First-principles data

Fe<sub>2</sub>Pt<sub>2</sub>Ni<sub>3</sub> [C2/m] by PBEsol+DMFT -> max. long-lived d moment (PM state) 2.468 Bohr magnetons, highest instantaneous on-site magnetic moment of the d electrons 2.735 Bohr magnetons
BaNi4O8 [R-3m] by PBEsol+DMFT -> max. long-lived d moment (PM state) 1.729 Bohr magnetons, highest instantaneous on-site magnetic moment of the d electrons 1.809 Bohr magnetons
La2Pt3MnSi4 [P-4m2] by PBEsol+DMFT -> max. long-lived d moment (PM state) 3.044 Bohr magnetons, highest instantaneous on-site magnetic moment of the d electrons 3.322 Bohr magnetons
MnGa<sub>5</sub> [I4/mcm], Ge<sub>Ga</sub> defect (9-fold site), 1 out of 20 by PBEsol+DMFT -> max. long-lived d moment (PM state) 2.077 Bohr magnetons, highest instantaneous on-site magnetic moment of the d electrons 2.678 Bohr magnetons
ScNiP (1 0 0) surface [Pnma], 12.5 Å thick film by PBEsol+DMFT -> max. long-lived d moment (PM state) 0.071 Bohr magnetons, highest instantaneous on-site magnetic moment of the d electrons 1.003 Bohr magnetons, quasiparticle mass renormalization 1.089
scheelite-type strontium molybdate [I4<sub>1</sub>/a], Rh<sub>Mo</sub> defect, 25% Rh-doped by PBEsol+DMFT -> max. long-lived d moment (PM state) 0.565 Bohr magnetons, highest instantaneous on-site magnetic moment of the d electrons 1.529 Bohr magnetons
A15 Mo<sub>3</sub>Al [Pm-3n] by PBEsol+DMFT -> max. long-lived d moment (PM state) 0.039 Bohr magnetons, highest instantaneous on-site magnetic moment of the d electrons 1.754 Bohr magnetons
ZrRhAs [F-43m], neutral Zr<sub>Rh</sub> defect, 24 atoms per supercell by PBEsol+DMFT -> max. long-lived d moment (PM state) 0.049 Bohr magnetons, highest instantaneous on-site magnetic moment of the d electrons 1.189 Bohr magnetons
Rb2MnI6 [Fm-3m], (111) surface, 19.2 Å film by PBEsol+DMFT -> max. long-lived d moment (PM state) 3.751 Bohr magnetons, highest instantaneous on-site magnetic moment of the d electrons 3.919 Bohr magnetons
ScTi<sub>2</sub>N<sub>2</sub> (0 1 0) surface [Immm], 6.2 Å thick film by PBEsol+DMFT -> max. long-lived d moment (PM state) 0.152 Bohr magnetons, highest instantaneous on-site magnetic moment of the d electrons 1.492 Bohr magnetons, quasiparticle mass renormalization 1.176
H4FeNBr3 [P63] by PBEsol+DMFT -> max. long-lived d moment (PM state) 3.871 Bohr magnetons, highest instantaneous on-site magnetic moment of the d electrons 3.888 Bohr magnetons
Sr<sub>2</sub>MgRhO<sub>6</sub> [R-3] by PBEsol+DMFT (remark: not the ground state) -> max. long-lived d moment (PM state) 1.492 Bohr magnetons, highest instantaneous on-site magnetic moment of the d electrons 2.044 Bohr magnetons
Ba<sub>2</sub>CaCu<sub>2</sub>ZnO<sub>6</sub> [P4/mmm] by PBEsol+DMFT -> max. long-lived d moment (PM state) 0.292 Bohr magnetons, highest instantaneous on-site magnetic moment of the d electrons 0.811 Bohr magnetons, quasiparticle mass renormalization 2.463
cubic CsFeF<sub>3</sub>, neutral H<sub>i</sub> defect, 35 atoms per supercell by PBEsol+DMFT -> max. long-lived d moment (PM state) 3.923 Bohr magnetons, highest instantaneous on-site magnetic moment of the d electrons 3.932 Bohr magnetons
MnPt9Sn2 [P4/mmm], neutral Pt vacancy (site 1 of 4), 24-atom cell by PBEsol+DMFT -> max. long-lived d moment (PM state) 4.115 Bohr magnetons, highest instantaneous on-site magnetic moment of the d electrons 4.197 Bohr magnetons
D019 Co<sub>3</sub>Pt (0001) surface [P6<sub>3</sub>/mmc], 6.1 Å thick film by PBEsol+DMFT -> max. long-lived d moment (PM state) 1.428 Bohr magnetons, highest instantaneous on-site magnetic moment of the d electrons 1.845 Bohr magnetons, quasiparticle mass renormalization 3.826
MnIr<sub>7</sub> [I4/mmm] by PBEsol+DMFT -> max. long-lived d moment (PM state) 2.623 Bohr magnetons, highest instantaneous on-site magnetic moment of the d electrons 3.059 Bohr magnetons
Zr<sub>2</sub>TiGa<sub>2</sub> (1 0 0) surface [P4/mbm], 10.5 Å thick film by PBEsol+DMFT -> max. long-lived d moment (PM state) 0.764 Bohr magnetons, highest instantaneous on-site magnetic moment of the d electrons 1.765 Bohr magnetons, quasiparticle mass renormalization 1.330
TiTa<sub>2</sub>Se<sub>4</sub> [C2/m] by PBEsol+DMFT -> max. long-lived d moment (PM state) 0.996 Bohr magnetons, highest instantaneous on-site magnetic moment of the d electrons 1.767 Bohr magnetons, quasiparticle mass renormalization 1.884
Nb<sub>3</sub>N<sub>2</sub> [R-3c] by PBEsol+DMFT -> max. long-lived d moment (PM state) 0.076 Bohr magnetons, highest instantaneous on-site magnetic moment of the d electrons 1.646 Bohr magnetons, quasiparticle mass renormalization 1.093
TiMnIrGe [F-43m], neutral Ti vacancy, 32-atom cell by PBEsol+DMFT -> max. long-lived d moment (PM state) 1.414 Bohr magnetons, highest instantaneous on-site magnetic moment of the d electrons 2.277 Bohr magnetons
Co<sub>5</sub>Ni<sub>2</sub>Ge<sub>4</sub> [P3m1], Ga<sub>Co</sub> defect (next to 7 Co, 6 Ge and 1 Ni), 1 out of 15 by PBEsol+DMFT -> max. long-lived d moment (PM state) 0.873 Bohr magnetons, highest instantaneous on-site magnetic moment of the d electrons 1.595 Bohr magnetons
Ni<sub>3</sub>Sn<sub>2</sub>Bi [Cmcm] by PBEsol+DMFT -> max. long-lived d moment (PM state) 0.060 Bohr magnetons, highest instantaneous on-site magnetic moment of the d electrons 0.968 Bohr magnetons, quasiparticle mass renormalization 1.250
Zr2Ni12Si7 [P-3], Ge substituting for Si (6-fold site), 1 in 14 by PBEsol+DMFT -> max. long-lived d moment (PM state) 0.062 Bohr magnetons, highest instantaneous on-site magnetic moment of the d electrons 0.994 Bohr magnetons
Fe3Al [Fm-3m], Ga substituting for Fe (next to 8 Fe), 16.7% Ga by PBEsol+DMFT -> max. long-lived d moment (PM state) 2.263 Bohr magnetons, highest instantaneous on-site magnetic moment of the d electrons 2.573 Bohr magnetons
CrPdAs (0 0 1) surface [Pnma], 11.3 Å thick film by PBEsol+DMFT -> max. long-lived d moment (PM state) 3.973 Bohr magnetons, highest instantaneous on-site magnetic moment of the d electrons 4.122 Bohr magnetons
A15 V<sub>3</sub>Al by PBEsol+DMFT -> max. long-lived d moment (PM state) 0.480 Bohr magnetons, highest instantaneous on-site magnetic moment of the d electrons 1.946 Bohr magnetons
Co<sub>7</sub>Pt [Fm-3m] by PBEsol+DMFT -> max. long-lived d moment (PM state) 1.081 Bohr magnetons, highest instantaneous on-site magnetic moment of the d electrons 1.724 Bohr magnetons, quasiparticle mass renormalization 2.645
CrSn<sub>4</sub>Se<sub>8</sub> [R-3m], neutral Va<sub>Se</sub> defect (3-fold site), 26 atoms per supercell by PBEsol+DMFT -> max. long-lived d moment (PM state) 3.043 Bohr magnetons, highest instantaneous on-site magnetic moment of the d electrons 3.330 Bohr magnetons
PdCuF6 [R-3], Cd substituting for Cu, 1 in 4 by PBEsol+DMFT -> max. long-lived d moment (PM state) 0.944 Bohr magnetons, highest instantaneous on-site magnetic moment of the d electrons 0.993 Bohr magnetons
Co<sub>4</sub>Zn (1 0 1) surface [I4/m], 8.9 Å thick film by PBEsol+DMFT -> max. long-lived d moment (PM state) 1.415 Bohr magnetons, highest instantaneous on-site magnetic moment of the d electrons 1.764 Bohr magnetons, quasiparticle mass renormalization 2.952
RhPtGe (1 1 0) surface [F-43m], 4.1 Å thick film by PBEsol+DMFT -> max. long-lived d moment (PM state) 0.216 Bohr magnetons, highest instantaneous on-site magnetic moment of the d electrons 1.221 Bohr magnetons, quasiparticle mass renormalization 1.214